First-principles data

Calculations on the ligand transfer F* + GeCl4 → Cl* + GeFCl3, which hands Cl to a top Zn atom (originally bonded to 5 F) on ZnF2(110) (1.65 nm² cell) with RPBE//r²SCAN+rVV10 (remark: not checked against measurements) yield a most strongly bound state energy found, relative to the isolated reactants of 0.19 eV and an energy change from the most tightly bound state found to the separated products of -0.21 eV.
With rev-vdW-DF2//r²SCAN+rVV10, we obtain for the ligand transfer F* + Sn(acac)2 → acac* + SnF(acac), which hands acac to a top Ga atom (originally bonded to 5 F) on amorphous GaF₃ model (1.39 nm² cell) (remark: not checked against measurements; one site of one small amorphous model) a most strongly bound state energy found, relative to the isolated reactants of -2.77 eV and an energy change from the most tightly bound state found to the separated products of 1.68 eV.
Calculations on the ligand transfer F* + Al(CH3)3 → CH3* + AlF(CH3)2, which hands CH3 to a top Zn atom (originally bonded to 4 F and 1 O; already with 1 CH3 in place of as many F; already 4.5 Å from its original site) on fluorinated ZnO(101̄0) in the wurtzite structure, 11.9×10¹⁴ F/cm² (1.34 nm² cell) with r²SCAN+rVV10 (remark: not checked against measurements; the surface is metastable, as it has a lower form) yield a most strongly bound state energy found, relative to the isolated reactants of -2.32 eV and an energy change from the most tightly bound state found to the separated products of 1.95 eV.
With HSE06-D3(BJ)//r²SCAN+rVV10, we obtain for the ligand transfer F* + AlCl(CH3)2 → CH3* + AlFCl(CH3), which hands CH3 to a top Hf atom (originally bonded to 5 F and 3 O) on fluorinated m-HfO₂(1̄11) with 18.3 F/nm² (1.31 nm² cell) (remark: not checked against measurements; the starting site has a lower form; the surface is metastable, as it has a lower form) a most strongly bound state energy found, relative to the isolated reactants of -1.87 eV.